| Formula | Symmetry | Functional | Remark | Elastic stiffness constant C11 [GPa] | Elastic stiffness constant C12 [GPa] | Elastic stiffness constant C13 [GPa] | Elastic stiffness constant C33 [GPa] | Elastic stiffness constant C44 [GPa] |
|---|---|---|---|---|---|---|---|---|
| GeIrPd | P4/nmm | PET-OMAD-S (machine-learned potential) | - | 234.8 | 137.5 | 165.1 | 305.0 | -145.8 |
| CrMgO4 | I41/amd | PBEsol | doubtful: the cell is unstable against strain in DFT | 178.0 | 72.68 | 76.14 | 168.7 | -70.02 |